Simulation summary

C2H6(a) → C2H5(a) + H(a) on the Si-terminated (111) face of NiSi2 by r2SCAN+rVV10//rev-vdW-DF2 (remark: not checked against measurements) → reaction energy relative to isolated adsorbed species, without coadsorbate interactions -0.65 eV